Computed values

DFT-PBEsol predicts that the (111) surface of L12 YPd3 in Pm-3m (4.7 Å film) has a surface energy of 1.54 J/m^2.
DFT-r2SCAN gives the (001) surface of Sc2SbSe in Pmmn (20.7 Å film) a surface energy of 1.03 J/m^2.